Computed values

crystal & space group & theory & result \\
\hline
LiSr$_{2}$LaTe$_{4}$ & P2/m & r²SCAN+rVV10 & formation energy -1.78 eV/atom \\
PdAuF$_{6}$ & P2$_{1}$/c & DFT-r2SCAN & nearest neighbours (Pd–F) 1.91 Å; nearest neighbours (Au–F) 2.09 Å \\
YTeO$_{3}$(NO$_{3}$) & Cmce & r²SCAN+rVV10 & bulk over shear modulus 1.60; longitudinal sound speed 4.17 km/s; transverse sound speed 2.43 km/s; mean sound speed 2.70 km/s; Debye temperature 331 K; minimum lattice thermal conductivity 0.86 W/(m K) \\
Ba3InAlSi2 & Imm2 & DFT-r2SCAN & elastic constant (C44) 21.2 GPa; elastic constant (C55) 13.3 GPa; elastic constant (C66) 30.9 GPa \\